Simulation summary

Compound	Symmetry	Method	Result
ordered HfGe₀.₅Si₀.₅O₄	I-4	HSE	calculated direct band gap 6.65 eV; calculated E_gap with SO coupling 6.43 eV
MgBeTe₂	P4₁2₁2	HSE	calculated direct band gap 3.04 eV; calculated E_gap with SO coupling 2.75 eV
PbBiCuO₂S	P4/nmm	HSE	calculated direct band gap 1.52 eV; calculated E_gap with SO coupling 1.04 eV
Ca₂AuN	R-3m	r2SCANh	calculated direct band gap 1.46 eV; calculated E_gap with SO coupling 1.34 eV; D_calc 5.99 g cm⁻³; ΔE vs. competing phases 15 meV per atom